C$_{10}$H$_8$Cl$_2$F$_4$Hg$_2$O$_2$ (P$\bar{1}$); r2SCAN+rVV10; average QTAIM atomic volume of Hg 24.9 Å3; average QTAIM atomic volume of H 6.3 Å3; average QTAIM atomic volume of C 8.8 Å3; average QTAIM atomic volume of O 14.2 Å3; average QTAIM atomic volume of Cl 30.7 Å3; average QTAIM atomic volume of F 15.3 Å3